Simulation summary

1. HfPt6Zn5 in Cmmm: r2SCAN meta-GGA electric field gradient Vzz at Hf -13.5 ×10²¹ V/m², (Vxx − Vyy)/Vzz at the Hf site 0.37, modulus of the hafnium nuclear quadrupole coupling e²Qq/h 1099 MHz, highest Hf NQR frequency 232 MHz
2. La2IrPt3Si4 in P-4m2: r2SCAN meta-GGA electric field gradient Vzz at Ir -17.5 ×10²¹ V/m², (Vxx − Vyy)/Vzz at the Ir site 0.00
3. SrCaAuZn in Amm2: r2SCAN meta-GGA electric field gradient Vzz at Au 22.6 ×10²¹ V/m², (Vxx − Vyy)/Vzz at the Au site 0.05, modulus of the gold nuclear quadrupole coupling e²Qq/h 299 MHz, highest Au NQR frequency 149 MHz
4. K5IrO6 in C2/m: r2SCAN meta-GGA electric field gradient Vzz at Ir -21.3 ×10²¹ V/m², (Vxx − Vyy)/Vzz at the Ir site 0.17, modulus of the iridium nuclear quadrupole coupling e²Qq/h 420 MHz, highest Ir NQR frequency 211 MHz
5. MoFePt2 in I4/mmm: r2SCAN meta-GGA electric field gradient Vzz at Mo -0.69 ×10²¹ V/m², modulus of the molybdenum nuclear quadrupole coupling e²Qq/h 0.369 MHz, highest Mo NQR frequency 0.111 MHz
6. FrNaHgTe2 in Cmme: r²SCAN+rVV10 electric field gradient Vzz at Hg -65.8 ×10²¹ V/m², (Vxx − Vyy)/Vzz at the Hg site 0.07, modulus of the mercury nuclear quadrupole coupling e²Qq/h 616 MHz, highest Hg NQR frequency 308 MHz
7. RbBa2Os3O12 in R-3m: r2SCAN meta-GGA electric field gradient Vzz at Os -17.6 ×10²¹ V/m², (Vxx − Vyy)/Vzz at the Os site 0.03, modulus of the osmium nuclear quadrupole coupling e²Qq/h 366 MHz, highest Os NQR frequency 183 MHz
8. HgGa4As4S in R3m: r2SCAN meta-GGA electric field gradient Vzz at Hg -22.2 ×10²¹ V/m², (Vxx − Vyy)/Vzz at the Hg site 0.00, modulus of the mercury nuclear quadrupole coupling e²Qq/h 208 MHz, highest Hg NQR frequency 104 MHz